DFT results

OFR2 predicts that β-Ti3Au (space group Pm-3n, no. 223) has a Ti spin magnetic moment ms of 0.00 μB.
DFT-PBEsol predicts that TiMn2 (space group P6_3/mmc, no. 194) has a Ti spin magnetic moment ms of 0.00 μB and a Mn spin magnetic moment ms of 0.00 μB.
LAK gives TiOCl (space group Pmmn, no. 59) a Ti spin magnetic moment ms of 0.67 μB.
DFT (r2SCAN) gives Ti2Ga (space group P6_3/mmc, no. 194) a Ti spin magnetic moment ms of 1.08 μB.
optB86b-vdW gives C14 TiCr2 a Ti spin magnetic moment ms of 0.00 μB and a Cr spin magnetic moment ms of 0.00 μB.
LAK predicts that Magnéli phase Ti4O7 has a Ti spin magnetic moment ms of 0.41 μB.
revTPSS gives B2 TiNi a Ti spin magnetic moment ms of 0.00 μB and a Ni spin magnetic moment ms of 0.00 μB.
DFT-PBE gives TiAu2 (space group I4/mmm) a Ti spin magnetic moment ms of 0.46 μB.
vdW-DF3-opt2 gives Ti5Ge3 (space group P6_3/mcm, no. 193) a Ti spin magnetic moment ms of 0.00 μB.
DFT (r2SCAN) predicts that rhombohedral TiF3 has a Ti spin magnetic moment ms of 0.71 μB.
r2SCANh gives CsCl-type TiCo a Ti spin magnetic moment ms of 0.45 μB and a Co spin magnetic moment ms of 1.68 μB.
r2SCAN+rVV10 predicts that hexagonal Ti5Si3 has a Ti spin magnetic moment ms of 0.00 μB.
DFT (LDA) predicts that half-Heusler TiCoSn has a Ti spin magnetic moment ms of 0.00 μB and a Co spin magnetic moment ms of 0.00 μB.
r2SCAN+U predicts that perovskite YTiO3 (space group Pnma) has a Ti spin magnetic moment ms of 0.68 μB. In the lab, YTiO3 (Pnma) shows an ordered moment of 0.77 μB (powder, for Ti, low temperature, neutron diffraction).
DFT-PBEsol gives TiRh (space group P4/mmm, no. 123) a Ti spin magnetic moment ms of 0.00 μB.
PBE0 predicts that CdI2-type TiCl2 (space group P-3m1) has a Ti spin magnetic moment ms of 1.53 μB.
BLYP predicts that TiBr2 (space group P-3m1) (remark: it relaxed far from the starting structure) has a Ti spin magnetic moment ms of 1.49 μB.
rVV10 gives LiTi2O4 spinel a Ti spin magnetic moment ms of 0.00 μB.